Computed values

When a missing mercury atom (VHg) in HgCdSeS (R3m, rhombohedral) is calculated with hybrid DFT (HSE06) (remark: further charges may be stable), the transition level ε(0/2+) measured from the VBM is 0.30 eV, the transition level ε(0/2+) measured down from the CBM is 0.39 eV, the transition level ε(2-/0) measured from the VBM is 0.48 eV and the transition level ε(2-/0) measured down from the CBM is 0.21 eV. We ran PBE0 on the fluorine–yttrium complex (FO–YHf) in hafnium(IV) oxide (Pca2$_{1}$, orthorhombic) and found that its transition level ε(0/+) measured from the VBM is 0.81 eV. When interstitial Li in ThCl4 (I41/amd) is calculated with r2SCAN+rVV10 with HSE06 band edges (remark: further charges may be stable), the transition level ε(0/+) measured from the VBM is 4.37 eV and the transition level ε(0/+) measured down from the CBM is 0.94 eV. When a missing selenium atom (VSe) in yttrium bismuth selenide (YBiSe$_{3}$) (P2$_{1}$/m, monoclinic) (site 2e at 0.75 0.25 -0.02) is calculated with hybrid DFT (HSE06) (remark: further charges may be stable), the transition level ε(0/2+) measured from the VBM is 0.82 eV, the transition level ε(0/2+) measured down from the CBM is 1.10 eV, the transition level ε(2-/0) measured from the VBM is 1.36 eV and the transition level ε(2-/0) measured down from the CBM is 0.56 eV. We ran r2SCAN with HSE06 band edges on a missing hafnium atom (VHf) in half-Heusler hafnium nickel stannide (remark: further charges may be stable) and found that its transition level ε(2-/-) measured from the VBM is 0.43 eV and its transition level ε(2-/-) measured down from the CBM is 0.03 eV. We ran r2SCAN with HSE06 band edges on a missing arsenic atom (VAs) in orthorhombic antiperovskite Ca$_{3}$AsN (remark: further charges may be stable) and found that its transition level ε(+/2+) measured from the VBM is 0.49 eV, its transition level ε(+/2+) measured down from the CBM is 1.21 eV, its transition level ε(0/+) measured from the VBM is 1.69 eV and its transition level ε(0/+) measured down from the CBM is 0.01 eV. We ran r2SCAN with HSE06 band edges on a missing sulfur atom (VS) in silver bismuth sulfide (Ag$_{3}$BiS$_{3}$) (P2$_{1}$/c, monoclinic) (site 4e at 0.44 0.66 0.6) (remark: further charges may be stable) and found that its transition level ε(0/2+) measured from the VBM is 0.65 eV, its transition level ε(0/2+) measured down from the CBM is 1.24 eV, its transition level ε(2-/0) measured from the VBM is 1.52 eV and its transition level ε(2-/0) measured down from the CBM is 0.36 eV. We ran hybrid DFT (HSE06) on a substitutional magnesium impurity at the gallium site (MgGa) in wolframite-type gallium orthotantalate and found that its transition level ε(-/+) measured from the VBM is 0.88 eV and its transition level ε(-/+) measured down from the CBM is 4.30 eV. When a missing sulfur atom (VS) in ordered MgSe$_{0.75}$S$_{0.25}$ (Pmn2$_{1}$, orthorhombic) is calculated with DD-RSH-CAM (remark: further charges may be stable), the transition level ε(0/2+) measured from the VBM is 2.74 eV, the transition level ε(0/2+) measured down from the CBM is 2.07 eV, the transition level ε(-/0) measured from the VBM is 4.62 eV and the transition level ε(-/0) measured down from the CBM is 0.19 eV. We ran DD-RSH-CAM on a substitutional niobium impurity at the hafnium site (NbHf) in ordered Hf$_{0.5}$Ti$_{0.5}$O$_{2}$ (I4$_{1}$/a, tetragonal) and found that its transition level ε(0/+) measured from the VBM is 3.72 eV and its transition level ε(0/+) measured down from the CBM is 2.24 eV. We ran hybrid DFT (HSE06) on a substitutional nitrogen impurity at the sulfur site (NS) in Cu$_{2}$AlBS$_{4}$ (I$\bar{4}$, tetragonal) and found that its transition level ε(-/0) measured from the VBM is 0.51 eV and its transition level ε(-/0) measured down from the CBM is 2.49 eV. We ran r2SCAN with HSE06 band edges on a missing phosphorus atom (VP) in SrSi$_{7}$P$_{10}$ (P1, triclinic) (site 1a at 0.55 0.16 0.91) and found that its transition level ε(0/+) measured from the VBM is 0.84 eV, its transition level ε(0/+) measured down from the CBM is 0.52 eV, its transition level ε(-/0) measured from the VBM is 1.16 eV and its transition level ε(-/0) measured down from the CBM is 0.20 eV. When a missing gallium atom (VGa) in hexagonal gallium mononitride is calculated with r2SCAN with HSE06 band edges, the transition level ε(-/0) measured from the VBM is 1.53 eV, the transition level ε(-/0) measured down from the CBM is 1.67 eV, the transition level ε(3-/2-) measured from the VBM is 2.35 eV and the transition level ε(3-/2-) measured down from the CBM is 0.85 eV. When a substitutional chlorine impurity at the oxygen site (ClO) in takedaite (tricalcium borate) is calculated with r2SCAN with HSE06 band edges, the transition level ε(-/+) measured from the VBM is 4.49 eV and the transition level ε(-/+) measured down from the CBM is 2.26 eV. We ran hybrid DFT (HSE06) on a missing hafnium atom (VHf) in barium hafnium titanium oxide (Ba$_{2}$HfTiO$_{6}$) (P4mm, tetragonal) (remark: further charges may be stable) and found that its transition level ε(4-/+) measured from the VBM is 1.15 eV and its transition level ε(4-/+) measured down from the CBM is 2.90 eV. When C on O's site next to W on In's site in bixbyite In2O3 (Ia-3) is calculated with PBE0 (remark: a level of C_O–W_In may be missing), the transition level ε(+/3+) measured from the VBM is 2.19 eV. When a missing barium atom (VBa) in barium magnesium phosphide (BaMg$_{2}$P$_{2}$) (P$\bar{3}$m1, trigonal) is calculated with hybrid DFT (HSE06), the transition level ε(2-/-) measured from the VBM is 0.44 eV and the transition level ε(2-/-) measured down from the CBM is 1.35 eV. We ran hybrid DFT (HSE06) on the scandium–hydrogen complex ($\mathrm{Sc_{Mg}}$–$\mathrm{H_{i}}$) in B1 magnesium monoxide (remark: at or just beyond a band edge in HSE06) and found that its transition level ε(-/0) measured from the VBM is 6.84 eV and its transition level ε(-/0) measured down from the CBM is -0.30 eV. We ran hybrid DFT (HSE06) on a substitutional strontium impurity at the silver site (SrAg) in silver gold oxide (AgAuO$_{2}$) (P2$_{1}$/c, monoclinic) and found that its transition level ε(0/+) measured from the VBM is 1.73 eV and its transition level ε(0/+) measured down from the CBM is 0.08 eV. When a substitutional zirconium impurity at the lutetium site (ZrLu) in lutetium bismuth oxide (LuBiO$_{3}$) (Pnma, orthorhombic) is calculated with hybrid DFT (HSE06), the transition level ε(-/+) measured from the VBM is 2.77 eV and the transition level ε(-/+) measured down from the CBM is 1.19 eV. We ran hybrid DFT (HSE06) on a native selenium interstitial ($\mathrm{Se_{i}}$) in magnesium zinc selenide (MgZn$_{2}$Se$_{3}$) (Cc, monoclinic) and found that its transition level ε(0/+) measured from the VBM is 0.28 eV and its transition level ε(0/+) measured down from the CBM is 2.50 eV. When a substitutional tellurium impurity at the antimony site (TeSb) in GeSb$_{4}$S$_{7}$ (P2$_{1}$/m, monoclinic) (site 2e at 0.42 0.25 0.88) is calculated with r2SCAN+rVV10 with HSE06 band edges, the transition level ε(-/+) measured from the VBM is 1.21 eV and the transition level ε(-/+) measured down from the CBM is 0.42 eV. We ran hybrid DFT (HSE06) on a substitutional nitrogen impurity at the oxygen site (NO) in Bi$_{2}$S$_{6}$O$_{21}$ (P$\bar{1}$, triclinic) (site 2i at 0.27 0.72 0.44) and found that its transition level ε(0/+) measured from the VBM is 0.85 eV, its transition level ε(0/+) measured down from the CBM is 5.17 eV, its transition level ε(-/0) measured from the VBM is 1.90 eV and its transition level ε(-/0) measured down from the CBM is 4.12 eV. We ran r2SCAN with HSE06 band edges on a substitutional fluorine impurity at the oxygen site (FO) in rubidium dysprosium oxide (RbDyO$_{2}$) (R$\bar{3}$m, rhombohedral) (remark: 4f levels left out) and found that its transition level ε(0/+) measured from the VBM is 5.04 eV and its transition level ε(0/+) measured down from the CBM is 0.04 eV.